{"compound": "Ta-V-W compound Ta₂VW₃", "space_group": "No. 123", "method": "mBEEF", "remark": "doubtful: it includes the strain energy of another functional's geometry", "formation energy per atom [eV atom⁻¹]": -0.08}
{"compound": "Mg₃Zn₅S₅Te₃", "space_group": "No. 156", "system": "neutral zinc vacancy defect (site 4 of 5), supercell of 48 atoms", "method": "r²SCAN", "mean radial displacement of the defect's first coordination shell (positive outward) [Å]": 0.039, "maximum host-atom displacement Δr_max [Å]": 0.329}